First-principles data

Compound & Space group & Case & Functional & Remark & Result \\
\hline
silver rhenium fluoride (Ag$_{2}$ReF$_{6}$) & P$\bar{3}$m1, #164 & - & SevenNet-0+D3(BJ) (machine-learned potential) & doubtful: it relaxed to a cell whose proportions differ from the given one's by over 8% & G$_{H}$ 7.98 GPa; Young's modulus (Voigt–Reuss–Hill average) 22.83 GPa; second-order elastic constant C$_{11}$ 80.69 GPa; second-order elastic constant C$_{12}$ 61.02 GPa; second-order elastic constant C$_{13}$ 42.21 GPa; second-order elastic constant C$_{33}$ 58.12 GPa \\
copper zinc indium selenide (Cu$_{2}$ZnIn$_{2}$Se$_{5}$) & Cm, #8 & keeping the Cu$_{2}$CdIn$_{2}$Se$_{5}$ lattice & r²SCAN & - & G$_{H}$ 24.31 GPa; Young's modulus (Voigt–Reuss–Hill average) 62.51 GPa; Poisson's ratio (Hill) 0.286; polycrystalline longitudinal elastic wave velocity v$_{l}$ 3.896 km s⁻¹; transverse wave speed c$_{T}$ in a polycrystalline solid 2.133 km s⁻¹; Debye temperature from elastic constants 240.9 K \\
tantalum zinc gallium carbide (Ta$_{4}$ZnGaC$_{2}$) & P$\bar{6}$m2, #187 & - & PET-OMAD-S (machine-learned potential) & - & G$_{H}$ 99.54 GPa; Young's modulus (Voigt–Reuss–Hill average) 252.5 GPa; second-order elastic constant C$_{11}$ 308.7 GPa; second-order elastic constant C$_{12}$ 110.0 GPa; second-order elastic constant C$_{13}$ 131.5 GPa; second-order elastic constant C$_{33}$ 270.9 GPa \\
Ti-V compound Ti$_{5}$V$_{2}$ & I4/mmm, #139 & - & PET-OMat-S (machine-learned potential) & - & G$_{H}$ 15.95 GPa; Young's modulus (Voigt–Reuss–Hill average) 45.61 GPa; second-order elastic constant C$_{11}$ 164.9 GPa; second-order elastic constant C$_{12}$ 72.41 GPa; second-order elastic constant C$_{13}$ 90.51 GPa; second-order elastic constant C$_{33}$ 134.4 GPa \\
IrPdSi2 & Pmc21 & - & MACE-MPA-0 (machine-learned potential) & - & G$_{H}$ 73.84 GPa; Young's modulus (Voigt–Reuss–Hill average) 193.5 GPa; Poisson's ratio (Hill) 0.310; polycrystalline longitudinal elastic wave velocity v$_{l}$ 5.176 km s⁻¹; transverse wave speed c$_{T}$ in a polycrystalline solid 2.715 km s⁻¹; Debye temperature from elastic constants 369.0 K \\
LuAgO2 & P63/mmc & - & r²SCAN & - & G$_{H}$ 30.28 GPa; Young's modulus (Voigt–Reuss–Hill average) 83.99 GPa; second-order elastic constant C$_{11}$ 191.5 GPa; second-order elastic constant C$_{12}$ 64.05 GPa; second-order elastic constant C$_{13}$ 83.68 GPa \\
cerium platinum silicide (CePtSi) & P6$_{3}$/mmc, #194 & - & PBEsol & - & G$_{H}$ 43.91 GPa; Young's modulus (Voigt–Reuss–Hill average) 117.9 GPa; second-order elastic constant C$_{11}$ 231.8 GPa; second-order elastic constant C$_{12}$ 140.2 GPa; second-order elastic constant C$_{13}$ 89.56 GPa; second-order elastic constant C$_{33}$ 121.9 GPa \\
lithium zinc gallium oxide (LiZn$_{2}$GaO$_{4}$) & I$\bar{4}$2m, #121 & - & MACE-MPA-0 (machine-learned potential) & - & G$_{H}$ 47.39 GPa; Young's modulus (Voigt–Reuss–Hill average) 124.3 GPa; second-order elastic constant C$_{11}$ 140.7 GPa; second-order elastic constant C$_{12}$ 89.23 GPa; second-order elastic constant C$_{13}$ 95.99 GPa; second-order elastic constant C$_{33}$ 142.7 GPa \\
Pd-Ni compound PdNi$_{5}$ & P$\bar{6}$2m, #189 & - & SevenNet-0 (machine-learned potential) & - & G$_{H}$ 67.42 GPa; Young's modulus (Voigt–Reuss–Hill average) 182.5 GPa; second-order elastic constant C$_{11}$ 292.2 GPa; second-order elastic constant C$_{12}$ 172.7 GPa; second-order elastic constant C$_{13}$ 143.8 GPa; second-order elastic constant C$_{33}$ 366.2 GPa \\
LiVPtZn & F-43m & on the lattice of LiNbPtZn & LDA & - & G$_{H}$ 58.57 GPa; Young's modulus (Voigt–Reuss–Hill average) 149.4 GPa; second-order elastic constant C$_{11}$ 148.5 GPa; second-order elastic constant C$_{12}$ 92.18 GPa; second-order elastic constant C$_{44}$ 95.21 GPa; Poisson's ratio (Hill) 0.276 \\
Mg$_{4}$In$_{2}$AsPN$_{8}$ & Pm, #6 & - & PET-OMat-S (machine-learned potential) & - & G$_{H}$ 74.61 GPa; Young's modulus (Voigt–Reuss–Hill average) 188.5 GPa; Poisson's ratio (Hill) 0.263; polycrystalline longitudinal elastic wave velocity v$_{l}$ 7.222 km s⁻¹; transverse wave speed c$_{T}$ in a polycrystalline solid 4.094 km s⁻¹; Debye temperature from elastic constants 580.9 K \\
scandium zinc sulfide (Sc$_{6}$ZnS$_{2}$) & P$\bar{6}$2c, #190 & - & PET-OMat-S (machine-learned potential) & - & G$_{H}$ 25.24 GPa; Young's modulus (Voigt–Reuss–Hill average) 68.08 GPa; highest phonon frequency at q = 0 for the cell used in the calculation 310.7 cm⁻¹; total energy minus that of the P$\bar{6}$2m configuration in which 0% of pairs are unlike -29.28 meV atom⁻¹; Poisson's ratio (Hill) 0.349; polycrystalline longitudinal elastic wave velocity v$_{l}$ 5.320 km s⁻¹ \\
Ti-Pt compound Ti$_{5}$Pt & C2/m, #12 & - & PET-OMat-S (machine-learned potential) & - & G$_{H}$ 38.77 GPa; Young's modulus (Voigt–Reuss–Hill average) 105.2 GPa; Poisson's ratio (Hill) 0.357; polycrystalline longitudinal elastic wave velocity v$_{l}$ 4.903 km s⁻¹; transverse wave speed c$_{T}$ in a polycrystalline solid 2.312 km s⁻¹; Debye temperature from elastic constants 303.8 K \\
Ni-Au-In compound NiAuIn$_{4}$ & P4/mmm, #123 & - & PET-OMat-S (machine-learned potential) & - & G$_{H}$ 26.81 GPa; Young's modulus (Voigt–Reuss–Hill average) 69.98 GPa; second-order elastic constant C$_{11}$ 95.02 GPa; second-order elastic constant C$_{12}$ 39.89 GPa; second-order elastic constant C$_{13}$ 44.69 GPa; second-order elastic constant C$_{33}$ 90.04 GPa \\
B$_{2}$Al$_{3}$NP$_{4}$ & R3m, #160 & - & PET-MAD-S 1.6 (machine-learned potential) & - & G$_{H}$ 82.15 GPa; Young's modulus (Voigt–Reuss–Hill average) 200.0 GPa; second-order elastic constant C$_{11}$ 215.5 GPa; second-order elastic constant C$_{12}$ 48.15 GPa; second-order elastic constant C$_{13}$ 59.55 GPa; second-order elastic constant C$_{33}$ 314.4 GPa \\
Mn-Co compound Mn$_{5}$Co & P$\bar{6}$2m, #189 & - & MEAM (force field) & - & G$_{H}$ 39.35 GPa; Young's modulus (Voigt–Reuss–Hill average) 108.5 GPa; second-order elastic constant C$_{11}$ 207.5 GPa; second-order elastic constant C$_{12}$ 128.0 GPa; second-order elastic constant C$_{13}$ 109.2 GPa; second-order elastic constant C$_{33}$ 226.3 GPa \\